Computed values

We ran transition-state theory on r2SCAN+rVV10 on the reaction Ru(tmm)(CO)3 → Ru(tmm)(CO)2* + CO* (Ru(tmm)(CO)3 = tricarbonyl(trimethylenemethane)ruthenium) at a full inhibitor layer of 1,3-dimethylimidazol-2-ylidene (bound by IMe → C5H7N2* + ½ H2; 3.8 per nm²) on clean Ru(0001) (cell footprint 1.57 nm², gas pressure set to 10 Pa) (remark: not checked against measurements; from a constrained structure, not a true saddle; with estimated vibrations) and found that its log10(A / s⁻¹) for the reaction from the adsorbed state at 250 °C is 12.5 and its log10 of the surface reaction rate constant relative to the adsorbed state, k in s⁻¹, T = 250 °C is -26.1. We ran transition-state theory on r2SCAN+rVV10 on the reaction [C5H4N]* + Hf(MeCp)2Me(OMe) → Me* + [C5H4N]Hf(MeCp)2(OMe)* (Hf(MeCp)2Me(OMe) = methoxo(methyl)bis(methylcyclopentadienyl)hafnium) at a full inhibitor layer of pyridine (bound by pyridine → C5H4N* + ½ H2; 4.7 per nm²) on bare W(110) (1.48 nm² cell, gas at 10 Pa) (remark: not checked against measurements; from a constrained structure, not a true saddle; with estimated vibrations) and found that its log10(A / s⁻¹) for the reaction from the adsorbed state at 250 °C is 9.7 and its log10 of the surface reaction rate constant relative to the adsorbed state, k in s⁻¹, T = 250 °C is -26.9. We ran transition-state theory on r2SCAN+rVV10 on the reaction [C4H12NSi]* + Ru(cymene)(chd) → [C4H12NSi]Ru(cymene)* + chd (Ru(cymene)(chd) = (1,3-cyclohexadiene)(p-cymene)ruthenium) at a full inhibitor layer of bis(dimethylamino)dimethylsilane (bound by SiMe2(NMe2)2 + H* → SiC4H12N* + C2H7N; 0.7 per nm²) on methylated a-SiO$_2$ (SiOCH model) with 2.8 Si-CH$_3$ and 1.4 OH per nm² (cell footprint 1.45 nm², gas pressure set to 10 Pa) (remark: not checked against measurements; from a constrained structure, not a true saddle; one patch of a glass that a learned potential made; the products lie above the transition state; the slab may have a lower form; the top may be a constrained point on the way into the layer; with estimated vibrations) and found that its log10(A / s⁻¹) for the reaction from the adsorbed state at 250 °C is 11.9 and its log10 of the surface reaction rate constant relative to the adsorbed state, k in s⁻¹, T = 250 °C is -11.2. We ran transition-state theory on r2SCAN+rVV10 on the reaction N-H* + Ru(tmm)(CO)3 → N-Ru(CO)3(tmm·H)* (Ru(tmm)(CO)3 = tricarbonyl(trimethylenemethane)ruthenium) at a full inhibitor layer of HCOOH (bound by HCOOH + NH2* → CHO2* + NH3; 4.3 per nm²), less one molecule per cell, on a-Si$_3$N$_4$ with 4.3 NH$_2$/nm² and 4.3 NH/nm² (cell footprint 1.16 nm², gas pressure set to 10 Pa) (remark: not checked against measurements; from a constrained structure, not a true saddle; its edge-sharing tetrahedra may be unusually reactive; one patch of a glass that a learned potential made; the slab has a lower form; the true top may be higher; with estimated vibrations) and found that its log10(A / s⁻¹) for the reaction from the adsorbed state at 250 °C is 13.2 and its log10 of the surface reaction rate constant relative to the adsorbed state, k in s⁻¹, T = 250 °C is -0.2. When the reaction Mo(cht)(CO)3 → C10H7MoO3* + H* (by C-H scission, on the surface's metal atoms; Mo(cht)(CO)3 = tricarbonyl(cycloheptatriene)molybdenum) at a full inhibitor layer of butanethiol (bound by BuSH → C4H9S* + ½ H2; 5.6 per nm²) on pristine (100) surface of TiN (cell footprint 1.78 nm², gas pressure set to 10 Pa) is calculated with transition-state theory on r2SCAN+rVV10 (remark: not checked against measurements; from a constrained structure, not a true saddle; its electronic state is in doubt; other bonds change too; the inhibitors move aside, over an unknown barrier; the reference layer relaxed to a lower form; with estimated vibrations), the log10(A / s⁻¹) for the reaction from the adsorbed state at 250 °C is 10.8 and the log10 of the surface reaction rate constant relative to the adsorbed state, k in s⁻¹, T = 250 °C is -55.0. When the reaction [CH3O3S]* + Hf(NMe2)4 → NMe2* + [CH3O3S]Hf(NMe2)3* (Hf(NMe2)4 = tetrakis(dimethylamido)hafnium) at a full inhibitor layer of methanesulfonic acid (bound by MeSO3H + OH* → CH3SO3* + H2O; 4.2 per nm²), less one molecule per cell, on amorphous HfO$_2$ with 6.7×10¹⁴ OH/cm² (cell footprint 1.19 nm², gas pressure set to 10 Pa) is calculated with transition-state theory on r2SCAN+rVV10 (remark: not checked against measurements; from a constrained structure, not a true saddle; one patch of a glass that a learned potential made; the reference layer relaxed to a lower form; with estimated vibrations), the log10(A / s⁻¹) for the reaction from the adsorbed state at 250 °C is 7.9 and the log10 of the surface reaction rate constant relative to the adsorbed state, k in s⁻¹, T = 250 °C is 0.6. We ran transition-state theory on r2SCAN+rVV10 on the reaction O-[C3H9Si]* + MoOCl4 → O-MoCl4(O[C3H9Si])* at a full inhibitor layer of (dimethylamino)trimethylsilane (bound by SiMe3(NMe2) + H* → SiC3H9* + C2H7N; 2.7 per nm²) on amorphous Al$_2$O$_3$ with 7.2×10¹⁴ OH/cm² (cell footprint 1.11 nm², gas pressure set to 10 Pa) (remark: not checked against measurements; an unconfirmed saddle; one patch of a glass that a learned potential made; the slab has a lower form; with estimated vibrations) and found that its log10(A / s⁻¹) for the reaction from the adsorbed state at 400 °C is 11.9 and its log10 of the surface reaction rate constant relative to the adsorbed state, k in s⁻¹, T = 400 °C is 0.0. When the reaction Mo(NMe2)4 → Mo(NMe2)3* + NMe2* (with one of the surface's O pulled off it and onto the Mo; Mo(NMe2)4 = tetrakis(dimethylamido)molybdenum) on amorphous MoO3 with 4.1 OH per nm² (a model of molybdenum's native oxide) (1.46 nm² cell, gas at 10 Pa) is calculated with transition-state theory on r2SCAN+rVV10 (remark: this method missed its lab check on sticking probabilities; from a constrained structure, not a true saddle; its electronic state is in doubt; one patch of a glass that a learned potential made; with estimated vibrations), the log10(A / s⁻¹) for the reaction from the adsorbed state at 250 °C is 12.3 and the log10 of the surface reaction rate constant relative to the adsorbed state, k in s⁻¹, T = 250 °C is -6.8. When the reaction SnCl4 → SnCl3* + Cl* (opening one of the surface's Si-Si bonds) on Si(100)-2×1:H, with a single H on every dimer atom (cell footprint 1.18 nm², gas pressure set to 10 Pa) is calculated with transition-state theory on r2SCAN+rVV10 (remark: this method missed its lab check on sticking probabilities; other bonds change too; with estimated vibrations), the log10(A / s⁻¹) for the reaction from the adsorbed state at 250 °C is 12.3 and the log10 of the surface reaction rate constant relative to the adsorbed state, k in s⁻¹, T = 250 °C is -0.5. We ran transition-state theory on r2SCAN+rVV10 on the reaction Hf(MeCp)2Me(OMe) → Hf(MeCp)2(OMe)* + Me* (Hf(MeCp)2Me(OMe) = methoxo(methyl)bis(methylcyclopentadienyl)hafnium) at a full inhibitor layer of acetic acid (bound by AcOH → C2H3O2* + ½ H2; 6.7 per nm²), less one molecule per cell, on clean Cu(111) (cell footprint 1.48 nm², gas pressure set to 10 Pa) (remark: not checked against measurements; an unconfirmed saddle; the inhibitors move aside, over an unknown barrier; with estimated vibrations) and found that its log10(A / s⁻¹) for the reaction from the adsorbed state at 250 °C is 11.6 and its log10 of the surface reaction rate constant relative to the adsorbed state, k in s⁻¹, T = 250 °C is -2.3. When the reaction O-[C3H9Si]* + Ru(EtCp)2 → O-Ru(EtCp)* + [C3H9Si]EtCp (Ru(EtCp)2 = bis(ethylcyclopentadienyl)ruthenium) at a full inhibitor layer of (dimethylamino)trimethylsilane (bound by SiMe3(NMe2) + H* → SiC3H9* + C2H7N; 2.8 per nm²) on OH-covered Cu$_2$O(100) (5.6 bridging OH per nm²), a model for native Cu oxide (cell footprint 1.43 nm², gas pressure set to 10 Pa) is calculated with transition-state theory on r2SCAN+rVV10 (remark: not checked against measurements; from a constrained structure, not a true saddle; with estimated vibrations), the log10(A / s⁻¹) for the reaction from the adsorbed state at 250 °C is 14.0 and the log10 of the surface reaction rate constant relative to the adsorbed state, k in s⁻¹, T = 250 °C is -39.2. We ran transition-state theory on r2SCAN+rVV10 on the reaction [C4H9S]* + Ru(EtCp)2 → EtCp* + [C4H9S]Ru(EtCp) (Ru(EtCp)2 = bis(ethylcyclopentadienyl)ruthenium) at a full inhibitor layer of butanethiol (bound by BuSH → C4H9S* + ½ H2; 6.1 per nm²), less one molecule per cell, on clean Co(0001) (cell footprint 1.47 nm², gas pressure set to 10 Pa) (remark: not checked against measurements; a structure isn't fully relaxed; an inhibitor lifts off the surface, over an unknown barrier; from a constrained structure, not a true saddle; with estimated vibrations) and found that its log10(A / s⁻¹) for the reaction from the adsorbed state at 250 °C is 13.1 and its log10 of the surface reaction rate constant relative to the adsorbed state, k in s⁻¹, T = 250 °C is -22.3.